{"formula": "amorphous InGaZnO_x (In/Ga/Zn molar ratio 1/3/6)", "case": "Zn atom (neighbours O at 1.89, 1.91, 2.12 and 2.15 Å; H at 1.71 Å; nearest metal Ga at 2.85 Å; 1.71 Å from the defect) at interstitial H (charge 0; as H on metal; nearest metals Zn at 1.7 Å, Zn at 1.7 Å, Ga at 2.5 Å, Zn at 2.9 Å and In at 3.4 Å)", "xc": "LAK on r2SCAN geometries", "remark": "a learned potential made the glass; the structure isn't a minimum in HSE06; this form is never the stable one in HSE06", "integrated s spin density within the atom's PAW sphere [electrons]": -0.012, "p contribution to the atom's net spin in its projector augmented-wave (PAW) sphere [electrons]": 0.003, "d-orbital spin population in the atom's PAW sphere [electrons]": 0.088}